According to DFT-LDA, the (101) surface of Ca4SnP (P4/mmm) (16.4 Å film) has an E_vac − EF of 2.06 eV.
At the DFT (PBEsol) level, a (110) film of Zr3RuO (about 9 Å thick (on the ordered crystal's own axes), with Ti for the outermost Zr) shows an E_vac − EF of 3.43 eV.
At the r2SCAN meta-GGA level, the ordered Ta0.375Nb0.625 (110) surface (P4/mmm) (film 9.3 angstroms in thickness) shows an E_vac − EF of 4.67 eV.
According to HSE06 hybrid DFT, the TiPt5 (100) surface (Cmmm) (film 3.9 angstroms in thickness) has an E_vac − EF of 5.26 eV.
According to WC, the Y6GeTe3Se2 (010) surface (C2/m) (film 6.2 angstroms in thickness) has an E_vac − EF of 2.60 eV.
According to r2SCAN meta-GGA, the (001) surface of Rh4Co (C2/m) (5.6 Å film) has an E_vac − EF of 4.77 eV.
At the r2SCAN+D3(BJ) level, the (111) surface of Sc6In2O (Fm-3m) (10.3 Å film) shows an E_vac − EF of 3.90 eV.
At the r2SCAN+D3(BJ) level, the Rh2AgSn4 (10-11) surface (R-3m) (film 3.6 angstroms in thickness) shows an E_vac − EF of 4.30 eV.